Computed values

rev-vdW-DF2 predicts that CHCHCHCC/Ir(100) (remark: this method missed its lab check) has a ΔE_form (ref. CH₄(g) and H₂(g)) of 4.05 eV. r2SCAN+rVV10//rev-vdW-DF2 predicts that Cp adsorbed on Al/Cu-terminated θ-CuAl2(101) (remark: the same calculation in rev-vdW-DF2 missed its lab check) has a ΔE_form (ref. CH₄(g) and H₂(g)) of 5.76 eV. r2SCAN+rVV10//rev-vdW-DF2 gives ScCp2 adsorbed on Sc/Si-terminated ScSi(010) (axes c < a < b) (remark: the same calculation in rev-vdW-DF2 missed its lab check) a formation energy w.r.t. Sc(s) + CH₄(g) + H₂(g) of 8.90 eV. optB88-vdW//rev-vdW-DF2 predicts that CHOH adsorbed on Mo(321) precovered with 10.8 F per nm² (1.11 nm² cell) (remark: the same calculation in rev-vdW-DF2 missed its lab check on clean surfaces) has a ΔE_f (vs. CH₄(g), H₂O(g), H₂(g)) of 1.93 eV and a weakening of adsorption relative to the clean surface (positive if weaker) of 1.00 eV. RPBE//rev-vdW-DF2 gives Ta(HI)NI₃ adsorbed on the nitrogen-terminated (101̄1) face of epsilon-phase TaN (remark: the same calculation in rev-vdW-DF2 missed its lab check; some starts fell apart, so it may be short-lived) a formation energy ΔE_f with respect to solid tantalum and gaseous HI, NH₃ and H₂ of -5.29 eV. rev-vdW-DF2 predicts that the H adatom on Cp-covered Ru(101̄5) (1.8 Cp nm⁻²) (1.69 nm² of surface per periodic cell) (remark: this method missed its lab check on clean surfaces) has an E_f [reference species: H₂(g)] of -0.64 eV. HSE06+D3(BJ) predicts that interstitial H near the interface of h-BN on monolayer WSe2 (0.5 Å into the monolayer WSe2 from interface 2, bonded to 1 N at charge +1, bonded to 1 B at charge -1, Fermi level at the VBM of monolayer WSe2, against H2 molecules) (remark: one site in one model; includes a wider rearrangement of the stack; not checked against measurements) has an E^f (q = 0) of 1.97 eV. DFT-HSE06 predicts that a near-interface V_Ga at HfO₂/GaAs(110) (5.0 Å into the GaAs from interface 2, the lower (110) face of GaAs against HfO2, at a site bonded to 4 As, Fermi level at the VBM of GaAs, against α-Ga) (remark: one site in one model; a hybrid's energy for a metal is a doubtful reference; not checked against measurements) has an E^f (q = -2) of 4.56 eV and an E^f (q = -3) of 5.27 eV. optB88-vdW//rev-vdW-DF2 predicts that H atom adsorbed on Rh(211) at a CO precoverage of 5.6 nm⁻² (1.07 nm² of surface per periodic cell) (remark: the same calculation in rev-vdW-DF2 missed its lab check on clean surfaces) has an E_f [reference species: H₂(g)] of -0.39 eV and a weakening of adsorption relative to the clean surface (positive if weaker) of 0.13 eV. RPBE//rev-vdW-DF2 predicts that CH2CCHCCH2 adsorbed on Al/Cu-terminated η2-CuAl(001) (axes b < c < a) (remark: the same calculation in rev-vdW-DF2 missed its lab check) has a ΔE_form (ref. CH₄(g) and H₂(g)) of 7.00 eV. r2SCAN+rVV10//rev-vdW-DF2 predicts that AlH(N(CH3)3) adsorbed on Al-terminated D023-ZrAl3(110) (remark: the same calculation in rev-vdW-DF2 missed its lab check) has a formation energy ΔE_f with respect to solid aluminum and gaseous CH₄, NH₃ and H₂ of 1.73 eV. DFT-HSE06 gives P on Si's site near the interface of SiO2 on the polar faces of 4H-SiC (2.3 Å into the amorphous SiO2 from interface 2, the C face, (000-1), of 4H-SiC against SiO2, at a site bonded to 1 C + 3 O, Fermi level at the VBM of 4H-SiC, against black P and Si) (remark: one site in one model; its depth differs with its charge; not checked against measurements) an E^f (q = +1) of 0.27 eV. DD-PBE0 gives the N dopant at the O site of amorphous Ga-Zn-O with cation ratio Ga:Zn = 1:2 (for E_F at the conduction band minimum and ½N₂ and ½O₂ reservoirs, at the oxygen site formerly bound to gallium at 1.86 and 1.88 Å and zinc at 1.96 Å) (remark: a learned potential made the glass; not checked against measurements, and a related check on crystals missed; a single hole may be bound too weakly; one site in one model) a defect formation energy E^f[X^q] for q = 0 of 4.46 eV. DFT-HSE06 predicts that interstitial H near the interface of amorphous La2O3 on amorphous SiO2 (2.8 Å into the amorphous La2O3 from interface 1, bonded to 1 La + 1 O at charge +1, bonded to 4 La at charge -1, Fermi level at the VBM of amorphous La2O3, against H2 molecules) (remark: one site in one model; not checked against measurements) has an E^f (q = +1) of -3.16 eV. r2SCAN+rVV10//rev-vdW-DF2 predicts that CHC(C)O adsorbed on Al/Ru-terminated RuAl(110) (remark: the same calculation in rev-vdW-DF2 missed its lab check; the slab's lower magnetic state isn't used) has a ΔE_f (vs. CH₄(g), H₂O(g), H₂(g)) of 4.63 eV. r2SCAN+rVV10//rev-vdW-DF2 predicts that RuF adsorption on the Ru/Si-terminated CsCl-type RuSi(110) surface bearing 4.1 F per nm² (0.97 nm² of surface per periodic cell) (remark: the same calculation in rev-vdW-DF2 missed its lab check on clean surfaces) has a formation energy w.r.t. Ru(s) + HF(g) + H₂(g) of 0.56 eV and a weakening of adsorption relative to the clean surface (positive if weaker) of -0.21 eV.